Calculated properties

According to DFT-PBE, Pb7S4Se3 (space group R-3m) (ordered R-3m structure with 43% unlike-atom pairs) has a volume of 28.8 Å³ per atom.

According to PET-OMat-S (machine-learned potential), a 2D sheet of AsNbTe4 has a formation energy of -0.08 eV per atom.